DFT results

According to harmonic transition-state theory on RPBE//rev-vdW-DF2, the reaction Ru(dmpd)2* → Ru(dmpd)* + dmpd* on Ru(0001) precovered with 7.5 O per nm² (1.59 nm² cell, dmpd: 2,4-dimethylpentadienyl) (remark: the barrier may be far too high, as the path may not begin at the reactant's lowest pose; DFT didn't follow the whole path; the saddle is mainly another motion than the bond's breaking; may be too fast, as any rise to the separated fragments isn't counted; the reactant is unbound in this method, so this means little) has a log10 of the forward rate constant in s⁻¹ at 200 °C of -6.6, a log10 of the forward rate constant in s⁻¹ at 300 °C of -3.1 and a log10 of the forward rate constant in s⁻¹ at 400 °C of -0.7.
At the harmonic transition-state theory on rev-vdW-DF2 level, adsorbed CH3CH2I → adsorbed C2H5 + adsorbed I on Rh(111) bearing 2.5 Me-amd ligands per nm² (1.57 nm² cell, Me-amd: N,N'-dimethylacetamidinate) (remark: this method missed its lab check on clean surfaces' barriers) shows a log10 of the forward rate constant in s⁻¹ at 200 °C of 8.7, a log10 of the forward rate constant in s⁻¹ at 300 °C of 9.3, a log10 of the forward rate constant in s⁻¹ at 400 °C of 9.7 and a common logarithm of the rate constant of the back reaction in s⁻¹ per site, at 300 °C and unit coverages of -3.8.
According to harmonic transition-state theory on r2SCAN+rVV10//rev-vdW-DF2, the reaction Ir(cyclo[CH2CH2CHCHCH2CHCHCH])(Cp)* → Ir(Cp)* + cyclo[CH2CH2CHCHCH2CHCHCH]* on Ir(100) (remark: the same calculation in rev-vdW-DF2 missed its lab check on barriers; an adsorbate's ring lies on the surface, and has nearly left its metal; a much lower path may exist; an earlier saddle may be higher) has a log10 of the forward rate constant in s⁻¹ at 200 °C of -5.2, a log10 of the forward rate constant in s⁻¹ at 300 °C of -2.0 and a log10 of the forward rate constant in s⁻¹ at 400 °C of 0.3.